compound	space group	system	method	remark	result
monoclinic ZrO2	P21/c	Se on O's site, charge +1, spin 1/2, on the O site with 3 Zr at a mean 2.09 Å, about C1 symmetry, nucleus: Se with 2 O at 2.42 to 2.58 Å and 4 Zr at 2.52 to 2.95 Å, part of the defect and with the most spin	DD-PBE0 on HSE06 geometries	this charge is never the stable one; the isotropic part lacks core polarization	A_iso(⁷⁷Se) -2.58 MHz; anisotropic ⁷⁷Se hyperfine coupling constant b (A∥ = a + 2b) 314 MHz
O2 adsorbed on Ru(10-15) precovered with 1.2 dmbd per nm²	-	1.69 nm² cell, dmbd: 2,3-dimethylbutadiene	r2SCAN+rVV10//rev-vdW-DF2	the same calculation in rev-vdW-DF2 missed its lab check on clean surfaces; an adsorbed state may be short-lived; it may split as it lands	adsorption energy ΔE_ads (exothermic negative) -2.86 eV
a Ga vacancy near the interface of pseudomorphic Al0.5Ga0.5N on GaN(0001)	-	4.2 Å into the GaN from interface 2, the N face, (000-1), of GaN against Al0.5Ga0.5N, at a site bonded to 4 N	TASK	one site in one model; one charge is only metastable; the defect moves or rebonds away from this site; a broken-symmetry spin state; the same calculation in HSE06 missed its lab check	trap energy ET − EV for the +2/+1 transition, with respect to the GaN valence band -0.33 eV
Mn diffusion in bulk bcc Mo	-	-	RPBE	the same calculation in r2SCAN missed its lab check	energy of substitutional Mn above the most favourable Mn configuration there 0.00 eV; energy of the Mn_Mo–v_Mo pair above the most favourable Mn configuration there 2.70 eV
elementary step H2* → 2 H* on the Al-terminated (110) surface of Al3Ta bearing 6.5 preadsorbed I per nm²	-	A = 1.4 nm²	harmonic transition-state theory on RPBE//rev-vdW-DF2	the layer has a lower arrangement that the search missed; the layer rearranges into a higher form than its reference, and a lower one may exist; the saddle is mainly another motion than the bond's breaking	log10 of the forward rate constant in s⁻¹ at 200 °C 0.1; log10 of the forward rate constant in s⁻¹ at 300 °C 1.9; log10 of the forward rate constant in s⁻¹ at 400 °C 3.1; log10 of the probability of reaction per impinging gas molecule at 300 °C, provided the layer does not block it -10.4
amorphous Ga-Zn mixed oxide with a molar Ga-to-Zn ratio of 1:5	-	Zn atom (bonded to 4 O; 3.31 Å from the defect) at interstitial H (charge -1; as a hydroxyl; nearest metals Zn at 2.4 Å, Zn at 2.4 Å, Zn at 2.5 Å, Ga at 2.6 Å and Zn at 2.8 Å)	HSE06 on r2SCAN geometries	such values missed their lab check; a learned potential made the glass; metals trap two of the electrons, and in HSE06 such forms are almost never as stable as charge +1	⁶⁷Zn quadrupole coupling constant (C_Q) 18.8 MHz
O vacancy complexed with OH near the Si4O5N2-Si(001) interface	-	d_int = 0.3 Å (in a-Si4O5N2, from interface #1)	hybrid DFT (HSE06)	one site in one model; a lower structure may be missing; a nearby site is lower; a lower state of another sort isn't counted; its depth differs with its charge; this method missed its lab check	thermodynamic charge-state transition energy (+1/0) from the top of the silicon valence band 0.20 eV
Cu (copper)	Fm-3m	Co_Cu–Cl_Cu defect pair, 4.39 Å pair in a 108-site cell, parent sites 4.37 Å apart, 2 host atoms common to both first shells	DFT (r2SCAN)	-	minimum Cl-Cu distance 2.61 Å; displacement of Cl from the ideal lattice site 0.01 Å
CpRh(COD)* -> (COD)Rh(cyclo[CCHCHCHCH])* + H* on rhodium(100)	-	cod: 1,5-cyclooctadiene	rev-vdW-DF2	this method missed its lab check	Ea from the adsorbed reactant 0.73 eV; transition-state energy referenced to the vapor-phase reactant -1.25 eV
alpha-alumina	-	Ca_Al–Zr_Al pair, charge state -1, total spin 1/2, approximate point group C3	DD-PBE0 on HSE06 geometries	-	total spin population on the Al atoms 0.02 electrons; total spin population on the Ca atoms 0.04 electrons; total spin population on the O atoms 0.26 electrons; total spin population on the Zr atoms 0.68 electrons
SiO2 layer on Si0.75Ge0.25(110) strained to match silicon in-plane	-	Si dangling bond (backed by three Si, a centre of the Pb family) near the interface, 0.7 Å into the Si0.75Ge0.25 from interface 2, total charge 0, reaction: Si• + HF → Si-F + H	HISS + transition-state theory with a kT/h prefactor	one path at one site in one model; the released atom ends up bonded, not free; not checked against measurements	log10 kf (kf in s⁻¹, ZPE-corrected) at 125 °C 0.9; log10 kf (kf in s⁻¹, ZPE-corrected) at 400 °C 6.0; common logarithm of the zero-point-corrected back-reaction rate in s⁻¹ at 125 °C -2.3; common logarithm of the zero-point-corrected back-reaction rate in s⁻¹ at 400 °C 4.2
iPrOH adsorbed on hydroxylated β-Ga2O3(010), with 5.8 terminal OH and 5.8 bridging OH per nm²	-	adsorbed as the whole molecule, 0.73 per square nanometre	r2SCAN+rVV10	-	shortest bond from adsorbate O to surface Ga 2.12 Å; shortest O-H···O hydrogen bond length, from the adsorbate's H to the acceptor 1.82 Å; largest change in d(C–O) from the free to the adsorbed molecule 0.028 Å; largest change in d(O–H) from the free to the adsorbed molecule 0.022 Å
reaction TiCpCl3(g) + 7/2 SiH4(g) → TiSi2(s) + 3/2 SiCl2(g) + 5/2 C2H2(g) + 7 H2(g)	-	-	CCSD(T) with measured sublimation enthalpies and rev-vdW-DF2's formation energy of the solid	-	reaction enthalpy at 298 K 6.84 eV
gaseous SiFBr2I	-	name: dibromofluoroiodosilane	G0W0@ωB97X-D3(BJ)//ωB97X-D3(BJ)	-	binding energy of occupied level 7, counted from the highest, with levels of like energy grouped 15.9 eV; binding energy of occupied level 8, counted from the highest, with levels of like energy grouped 16.7 eV; binding energy of occupied level 9, counted from the highest, with levels of like energy grouped 19.0 eV
amorphous Ga-Zn mixed oxide with a molar Ga-to-Zn ratio of 5:1	-	O atom (of a hydroxyl; neighbours Ga at 1.89 Å (which has 4 O), Ga at 2.10 Å (6 O); H at 0.967 Å; 0.97 Å from the defect) at interstitial H (charge -1; as a hydroxyl; nearest metals Ga at 2.4 Å, Ga at 2.5 Å, Ga at 2.8 Å, Ga at 3.0 Å and Ga at 3.2 Å)	HSE06 ΔSCF on r2SCAN geometries	a learned potential made the glass; metals trap two of the electrons; includes a lasting rearrangement of the glass; without the cell's charged background, about 0.2 eV higher per unit of positive charge	O 1s core-level binding energy shift relative to the O average in the defect-free film 0.69 eV
bare (10-10)-oriented AlN substrate	-	etch step CCl4(g) → CCl3 (on 2 Al) + Cl (on 1 Al), where the CCl3 is held only through its Cl, with no bond from its C to the surface (CCl4 breaking its C-Cl bond), in-plane cell area of 0.93 nm²	transition-state theory on HSE06-D3(BJ)//r2SCAN+rVV10	not checked against measurements	log10 of the rate constant in s⁻¹ for reaction from the adsorbed state at 25 °C 4.1; log10 of the rate constant in s⁻¹ for reaction from the adsorbed state at 250 °C 7.9; log10 of the rate constant in s⁻¹ for reaction from the adsorbed state at 600 °C 10.0